Computed values

Q: What does HSE12 give for PdNaCsSi2 (space group No. 187)?
A: The computed band gap is 1.03 eV.